First-principles data

Compound; Symmetry; Functional; Logarithmic mean energy of the phonons that couple [meV]; London penetration depth without defects [nm]; Coherence length without defects [nm]; Product of λ and the phonons' mean square energy [meV²]
hexagonal PrPdAl intermetallic; P-62m, hexagonal; DFT-PBEsol; 12.8; 75; 349; 128